First-principles data

formula & space group & system & functional & remark & result \\
\hline
wurtzite ZnO & P6_3mc & Sn_{Zn}–F_{O} complex, ground-state configuration in each charge state & HSE & not checked against measurements & ΔEf (q = +1, EF = E_VBM) at a hydrostatic volume change ΔV/V0 = -1.5% 167 meV; ΔEf (q = +1, EF = E_VBM) at a hydrostatic volume change ΔV/V0 = +1.5% -166 meV; strain-induced shift in formation energy under -2% in-plane biaxial strain on (001), q = +1, EF = E_VBM 289 meV; strain-induced shift in formation energy under +2% in-plane biaxial strain on (001), q = +1, EF = E_VBM -328 meV; formation energy at -1% strain under [100] uniaxial stress relative to the unstrained crystal, charge state +1, energetically most favourable orientation, Fermi level at the valence band maximum 36 meV; formation energy at +1% strain under [100] uniaxial stress relative to the unstrained crystal, charge state +1, energetically most favourable orientation, Fermi level at the valence band maximum -41 meV \\
SiO2 on GaN(1-100) & - & N atom (bonded to 4 Ga at 1.95 to 1.97 Å; 3.2 Å from the defect's centre; 3.4 Å into the GaN from the interface) at an N vacancy (charge +1; 4.4 Å into the GaN from the interface) in a stack & r²SCAN ΔSCF on HSE06 geometries & atoms' shifts narrowly missed their lab check; one small model of the interface & N 1s core-level shift relative to the mean binding energy inside defect-free GaN 0.52 eV \\
gaseous TaCl5(PH3) & - & name: pentachloro(phosphine)tantalum & G0W0@ωB97X-D3(BJ)//ωB97X-D3(BJ) & not checked against measurements & IE of occupied level 7, numbered from the top with degenerate levels merged 14.0 eV; IE of occupied level 8, numbered from the top with degenerate levels merged 14.8 eV; IE of occupied level 9, numbered from the top with degenerate levels merged 15.5 eV; IE of occupied level 10, numbered from the top with degenerate levels merged 22.5 eV; IE of occupied level 11, numbered from the top with degenerate levels merged 24.6 eV; IE of occupied level 12, numbered from the top with degenerate levels merged 25.4 eV \\
a bilayer of PtSSe (S-Pt-Se from the bottom) on PtSe2 in AbC BaC stacking & - & sites lettered from the bottom, anions in capitals, strained to a common lattice & rev-vdW-DF2 & not checked against measurements & calculated band gap 0.53 eV \\
NF3/Al(111), clean surface & - & non-dissociative adsorption, θ = 0.91 nm⁻² & r²SCAN+rVV10 & at best metastable, as a reacted form is lower in r2SCAN+rVV10 & minimum nonbonded F(ads)···Al(surf) distance 3.51 Å; largest change in F–N bond distance upon adsorption 0.003 Å \\
clean (001) facet of monoclinic WO3 & - & reaction H2O → OH* + H* (dissociative adsorption), 1.08 nm² supercell & transition-state theory on rev-vdW-DF2//r²SCAN+rVV10 & r2SCAN+rVV10 missed its lab check on barriers & log10 r (r in s⁻¹ per free site), from the gas phase at 1 Torr and 200 °C 0.0; log10 r (r in s⁻¹ per free site), from the gas phase at 1 Torr and 300 °C 0.3; log10 r (r in s⁻¹ per free site), from the gas phase at 1 Torr and 400 °C 0.5; log10 of the rate constant in s⁻¹ from the adsorbed state at 100 °C -2.4; log10 of the rate constant in s⁻¹ from the adsorbed state at 200 °C 0.8; log10 of the rate constant in s⁻¹ from the adsorbed state at 300 °C 2.8 \\
otherwise clean Ge(111)-2x2 adatom structure & - & reaction Br* + H* → HBr(g) (recombinative desorption) at an adatom and the nearest rest atom (Ge-Br and Ge-H), 1.66 nm² supercell & HSE06-D3(BJ)//r²SCAN+rVV10 & not checked against measurements & ΔE_rxn (separated products) 1.71 eV \\
cubic AlAs & - & Cr_{Al} center, M_tot = 3 μ_B at q = 0, M_tot = 4 μ_B at q = -1 & DD-r²SCAN & - & (0/1-) level relative to the valence band maximum 1.18 eV; (0/1-) level's depth below the conduction band minimum 1.17 eV \\